{"formula": "DyFe2Al10", "sg": "Cmcm", "xc": "DFT-PBE", "enthalpy of formation [eV atom⁻¹]": -0.35}
{"formula": "MgSiO3 (magnesium metasilicate)", "sg": "C2/m", "case": "[010] axis strained by +2.25%, remaining dimensions unchanged", "xc": "SevenNet-0 (machine-learned potential)", "min. optical phonon freq. at Γ (imag. as negative) [cm^-1]": 137.8}
{"formula": "TlSnF3", "sg": "Pm-3m", "case": "at 4.5 GPa", "xc": "DFT-PBE", "computed Eg (direct) [eV]": 1.444}
{"formula": "ordered Si0.5Ge0.5", "sg": "I2_12_12_1", "xc": "DFT-PBEsol", "remark": "doubtful", "ε∞ (isotropic average)": 15.61, "orientationally averaged refractive index in the long-wavelength limit": 3.951}
{"formula": "TaWCN", "sg": "Pmm2", "xc": "rev-vdW-DF2", "average volume per atom [Å^3/atom]": 10.6}
{"formula": "AlGaAs2", "sg": "P3m1", "xc": "DFT-PBEsol", "average volume per atom [Å^3/atom]": 22.8}
{"formula": "ordered Zr0.25Hf0.75O2", "sg": "P2/m", "xc": "DFT (LDA)", "remark": "without LO-TO splitting", "maximum zone-center phonon frequency (no LO-TO splitting) [cm^-1]": 811}
{"formula": "WHfIr2O8", "sg": "Pmmm", "case": "using the WRuIr2O8 cell parameters", "xc": "DFT-PBE", "mean density of states in a window of roughly ±0.4 eV centred on EF [states/eV per atom]": 0.397}
{"formula": "Al3P2As", "sg": "Imm2", "case": "+2.4% (001) biaxial strain", "xc": "DFT (LDA)", "min. optical phonon freq. at Γ (imag. as negative) [cm^-1]": 112.0, "ε∞ (isotropic average)": 8.812}
{"formula": "SiNb2N3", "sg": "P-3m1", "xc": "DFT-PBEsol", "mean density of states in a window of roughly ±0.4 eV centred on EF [states/eV per atom]": 0.331}
{"formula": "cesium silver antimony bromide double perovskite", "sg": "Fm-3m", "xc": "PW91", "remark": "doubtful: it includes the strain energy of another functional's geometry", "enthalpy of formation [eV atom⁻¹]": -1.20}
{"formula": "PtNiGeSi", "sg": "Pmn21", "case": "+3% uniaxial strain along [010]", "xc": "DFT (LDA)", "maximum first-shell Si–neighbour separation r_max [Å]": 2.465, "mean transverse strain ε_trans [%]": -1.181}
{"formula": "CoNi2B3", "sg": "C2/m", "xc": "DFT-PBEsol", "enthalpy of formation [eV atom⁻¹]": -0.36}
{"formula": "LiBiSe3", "sg": "R-3c", "xc": "DFT-PBEsol", "min. optical phonon freq. at Γ (imag. as negative) [cm^-1]": -94.06}
{"formula": "In3GaSb4", "sg": "P-43m", "xc": "rSCAN", "remark": "doubtful: it includes the strain energy of another functional's geometry", "enthalpy of formation [eV atom⁻¹]": -0.24}
{"formula": "HfGe4SiN8", "sg": "R3m", "case": "-1.6% (10-10) biaxial strain", "xc": "DFT-PBEsol", "total energy per atom referenced to zero strain [meV/atom]": 7.528, "half-trace of the in-plane stress tensor (compression negative) [GPa]": -7.362}
{"formula": "Pb2BiTaO6", "sg": "Amm2", "case": "-0.75% (001) biaxial strain", "xc": "DFT-PBEsol", "average volume per atom [Å^3/atom]": 16.6}
{"formula": "InBPAs", "sg": "P222_1", "xc": "DFT (LDA)", "total energy with respect to the Pm-ordered phase [meV/atom]": -3.890}
{"formula": "wurtzite CdTe", "sg": "P63mc", "case": "-1.5% uniaxial strain along [0001], other dimensions held", "xc": "MACE-MPA-0+D3(BJ) (machine-learned potential)", "total energy per atom referenced to zero strain [meV/atom]": 1.615, "σ (uniaxial, tension positive) [GPa]": -0.990}
{"formula": "NbWCSi", "sg": "Pmm2", "xc": "DFT-PBE", "mean density of states in a window of roughly ±0.2 eV centred on EF [states/eV per atom]": 0.449, "mean Fermi velocity ⟨vF⟩ [10⁵ m/s]": 4.046}
{"formula": "ordered Hg0.5Zn0.5", "sg": "P4/mmm", "xc": "PET-MAD-S 1.6 (machine-learned potential)", "remark": "without LO-TO splitting", "maximum zone-center phonon frequency (no LO-TO splitting) [cm^-1]": 103}
{"formula": "NaLiY2S4", "sg": "P1", "case": "Cm order", "xc": "DFT-PBEsol", "remark": "doubtful: it relaxed to a cell whose proportions differ from the given one's by over 8%", "average volume per atom [Å^3/atom]": 20.8}
{"formula": "Cd4SSe2Te", "sg": "Pm", "case": "+2.25% (010) biaxial strain", "xc": "Stillinger-Weber (force field)", "average volume per atom [Å^3/atom]": 29.2}
{"formula": "BiSbTe3", "sg": "P2/m", "xc": "PBE+D3(BJ)", "average volume per atom [Å^3/atom]": 32.6}